Calculated properties

According to PBE0@PBE, Cd3SeTe2 [I-4m2] (+0.8% biaxial strain in the (001) plane) (remark: doubtful: the k-mesh, or the interpolation on it, may be too coarse) has a theoretical E_g of 1.9 eV.
At the HSE06 level, Al6P5As [Pm] shows a theoretical E_g of 2.1 eV.